Crystal; Functional; log₁₀(ρc in Ω·cm²)
substitutional In on Si site 1 (1 Ti and 4 Si neighbors) in layer 2 of the a-Ti0.50Si0.50/Si interface (sample 3); a tunnelling model on r2SCAN (VASP, relaxed, spin orbit: False); -8.70